Computed values

crystal	theory	remark	total energy relative to the bulk m-phase (P21/c) [meV per cation]
bulk polar orthorhombic (Pca21) Hf0.5Zr0.5O2	LDA on r²SCAN+rVV10 geometries	not checked against measurements	43.3